Computed values

DD-PBE0 on r2SCAN geometries gives an extra Co atom in hydrogenated amorphous silicon carbonitride (SiCN:H) with 39% H (charge -1, Fermi level at mid-gap, mean over cells' lowest sites) (remark: not checked against measurements; the glass is a bond-switching model; an electronic state is unsure; this method may prefer other sites) a solution energy referenced to the isolated Co atom of -0.34 eV.